| Formula | Space group | System | Method | Remark | Result |
|---|---|---|---|---|---|
| cubic MgF2 | #205 | O incorporated on the F sublattice, sublattice concentration 1/16 | DFT-PBEsol | - | net spin magnetic moment per cell 0.998 μB; highest spin moment of any atom 0.698 μB |
| tetragonal Ba2TiPbO6 | #99 | neutral missing Ba atom, simulation box of 30 atoms | DFT-r2SCAN | doubtful | net spin magnetic moment per cell 0.000 μB |
| KLaTi2O6 | Amm2 | N substituting for O (site 3 of 3), 1 in 18 | DFT-PBE | - | net spin magnetic moment per cell 1 μB |
| orthorhombic CdP2 | - | neutral missing P atom (site 1 of 2), simulation box of 24 atoms | DFT-r2SCAN | - | net spin magnetic moment per cell 0.999 μB; highest spin moment of any atom 0.217 μB |
| monoclinic Ge3Si3N8 | #6 | C incorporated on the N sublattice (site 7 of 8), sublattice concentration 1/16 | DFT-r2SCAN | - | net spin magnetic moment per cell 0.999 μB; highest spin moment of any atom 0.391 μB |
| wurtzite ZnO | P63mc | neutral Zn vacancy, 36-atom cell | DFT-PBE | doubtful: the moment doesn't fit the electron count, so bands are partly filled on this k-mesh | net spin magnetic moment per cell 1.828 μB; highest spin moment of any atom 0.212 μB |
| trigonal Ga2AlAs3 | #156 | neutral missing As atom (next to 4 Ga), simulation box of 24 atoms | revPBE | doubtful: the moment doesn't fit the electron count, so bands are partly filled on this k-mesh | net spin magnetic moment per cell 0.775 μB; highest spin moment of any atom 0.052 μB |
| triclinic Hf2TiS6 | #2 | vanadium incorporated on the Ti sublattice, sublattice concentration 1/4 | HSE03 | - | net spin magnetic moment per cell 1 μB; highest spin moment of any atom 1.061 μB |
| cotunnite-type SrH2 | - | neutral interstitial Li, simulation box of 24 atoms | DFT-PBEsol | doubtful: the moment doesn't fit the electron count, so bands are partly filled on this k-mesh | net spin magnetic moment per cell 0.705 μB; highest spin moment of any atom 0.034 μB |
| hcp Co | - | substitutional Mn impurity, sublattice concentration 1/36 | DFT-r2SCAN | doubtful | net spin magnetic moment per cell 62.39 μB |
| trigonal MoWSe4 | #164 | neutral Se-on-W antisite, simulation box of 36 atoms | PBE+D3(BJ) | doubtful | net spin magnetic moment per cell 0.456 μB; highest spin moment of any atom 0.104 μB |
| zinc-blende BeSe | #216 | Sb incorporated on the Se sublattice, sublattice concentration 1/27 | SCAN | doubtful | net spin magnetic moment per cell 1 μB |
| trigonal ScAl2N3 | #164 | neutral interstitial H, simulation box of 36 atoms | DFT-PBE | doubtful: the moment doesn't fit the electron count, so bands are partly filled on this k-mesh | net spin magnetic moment per cell 0.883 μB; highest spin moment of any atom 0.129 μB |
| tetragonal Pb2ZrTiO6 | #99 | N incorporated on the O sublattice (next to 1 Ti), 16.7% N doping | DFT (LDA) | - | net spin magnetic moment per cell 1 μB; highest spin moment of any atom 0.681 μB |
| α-Si3N4 | - | neutral native N interstitial, simulation box of 28 atoms | DFT-r2SCAN | - | net spin magnetic moment per cell 1 μB; highest spin moment of any atom 0.393 μB |
| hexagonal Cu2InAlO4 | #187 | N incorporated on the O sublattice (site 4 of 4), 12.5% N doping | LDA+U | - | net spin magnetic moment per cell 0.999 μB; highest spin moment of any atom 0.277 μB |
| K2PtCl4 | P4/mmm | S substituting for Cl, 1 in 16 | DFT-r2SCAN | - | net spin magnetic moment per cell 1 μB; highest spin moment of any atom 0.333 μB |
| orthorhombic BaSr2Ti3O9 | #65 | neutral missing O atom (site 2 of 4), simulation box of 30 atoms | DFT-PBE | doubtful: the moment doesn't fit the electron count, so bands are partly filled on this k-mesh | net spin magnetic moment per cell 1.188 μB; highest spin moment of any atom 0.127 μB |
| GeSiO4 | Cmmm | N substituting for O (next to 1 Ge and 2 Si), under +1% of biaxial strain in the (001) plane ({001} on the underlying tetragonal axes), 12.5% N | DFT-PBEsol | - | net spin magnetic moment per cell 1 μB |
| trigonal Cu2InScO4 | #164 | neutral missing In atom, simulation box of 32 atoms | DFT-PBEsol | - | net spin magnetic moment per cell 3 μB; highest spin moment of any atom 0.224 μB |
| tetragonal Cs2Na2PBr | #99 | Pb incorporated on the Na sublattice, 12.5% Pb doping | AM05 | - | net spin magnetic moment per cell 0.999 μB; highest spin moment of any atom 0.366 μB |
| InGa2Al3N6 | P3m1 | Mg substituting for Al (site 1 of 3), 11.1% Mg | PBE+D3(BJ) | doubtful: the moment doesn't fit the electron count, so bands are partly filled on this k-mesh | net spin magnetic moment per cell 0.752 μB; highest spin moment of any atom 0.037 μB |
| rhombohedral NaLiNb2O6 | #146 | N incorporated on the O sublattice (3-fold site), sublattice concentration 1/24 | vdW-DF-cx | - | net spin magnetic moment per cell 1 μB; highest spin moment of any atom 0.647 μB |
| orthorhombic AlB3N4 | #38 | neutral missing N atom (next to 4 B), simulation box of 48 atoms | TPSS | - | net spin magnetic moment per cell 1 μB; highest spin moment of any atom 0.239 μB |